trigonal Ge₂Ga₂S₅ in P-3m1
functional: LDA
lowest ω_opt(Γ) (< 0 if imaginary): -79.71 1/cm

cubic Fe₄P in Pm-3m
functional: MACE-MPA-0 (machine-learned potential)
cell volume per atom: 13.7 Å3/atom

tetragonal Al₃Ru₃Ti₂ in P-4m2, +1.6% biaxial strain in the (100) plane
functional: PBE
cell volume per atom: 14.7 Å3/atom

In4ISe2S in Cm, at 2 GPa
functional: SCAN
density of electronic states g(E) within roughly 0.2 eV on either side of the Fermi level: 0.415 states/eV per atom